Computed values

Formula, Space group, Method, Excess enthalpy over a mechanical mixture of P-4m2 GeSi3 and P-4m2 CSi3 [meV per atom]
tetragonal GeCSi6, P-42m, PBEsol, 57.99